Computed values

crystal & space group & system & theory & remark & result \\
\hline
ScGe$_2$SbS$_5$ & P3m1 & isolated sheet, layer number N = 1 & DFT (LDA) & doubtful & calculated band gap 0.85 eV \\
TiSnS$_2$Se$_2$ & Pm & isolated sheet, layer number N = 1 & BLYP & doubtful: it includes the strain energy of another functional's geometry & formation energy -0.72 eV/atom \\
silver indium telluride (AgInTe$_2$) & R3m & (11$\bar{2}$0)-oriented surface, 7.0 Å thick & WC & - & electron affinity 4.60 eV \\
TlZn$_3$ & Immm & - & PET-MAD-S 1.6 (machine-learned potential) & - & formation energy 0.23 eV/atom \\
C15 HfW2 & Fd-3m & neutral Hf vacancy, 24-atom cell, W-rich & PET-OMat-S (machine-learned potential) & - & E$_f$ 4.94 eV \\
Pd$_2$AuAg & P2/m & - & DFT-PBEsol & - & lattice parameter a 4.844 Å; unit-cell edge length b 2.805 Å; cell parameter along the c axis 4.869 Å \\
CdMg$_5$Te$_6$ & C2 & Al$_\text{Mg}$ center (site 3 of 3), site fraction 1/15 & r2SCAN+D3(BJ) & doubtful: it includes the strain energy of another functional's geometry & energy of substitution 1.81 eV \\
delta-Al3Ni2 & P-3m1 & (0001) surface, 19.6 Å film & DFT-r2SCAN & doubtful: it includes the strain energy of another functional's geometry & surface formation energy 1.86 J/m^2 \\
ZrSn$_2$Se$_6$ & C2/m & - & PBE+D3(BJ) & - & lattice parameter a 19.99 Å; unit-cell edge length b 3.802 Å; cell parameter along the c axis 6.007 Å; ρ 5.839 g/cm^3; mean NN distance 2.705 Å; lattice angle β of the conventional cell 91.87 ° \\
HfZr$_2$CN$_2$(0 1 0) surface & Imm2 & 9.1 Å thick & DFT-PBEsol & - & workfunction 2.56 eV \\
SnGeSSe$_3$ & Cm & isolated sheet, 2-layer & revPBE+D3(BJ) & doubtful & VBM depth below vacuum 5.89 eV \\
CuAu-type copper indium diselenide & - & Cu$_\text{i}^{0}$ center, 32-atom supercell, referenced to the pure elements & DFT-PBEsol & - & E$_f$ 1.63 eV \\
BiSbSe$_3$ & - & Bi$_\text{Se}^{0}$ center (next to 3 Bi) in a sheet, +1.5% in-plane biaxial strain, 35-atom supercell & DFT-PBEsol & - & thickness excluding van der Waals radii 7.256 Å; mean outward NN displacement Δr around the defect -0.051 Å; maximum change in position of a host atom 0.115 Å \\
monoclinic sodium hydroxide(0 1 0) surface & - & 6.7 Å thick & r2SCAN+D4 & - & VBM depth below vacuum 4.40 eV \\
Sn3Si2 & Cm & neutral Sn vacancy (site 1 of 6), 30-atom cell & DFT-PBEsol & - & calculated electronic gap between occupied and empty levels 0.000 eV \\
ruthenium aluminide (RuAl) & - & slab cut parallel to the (110) plane, approximately 12 Å thick, with Mg on the outermost Al sites & DFT-PBE & - & workfunction 3.89 eV \\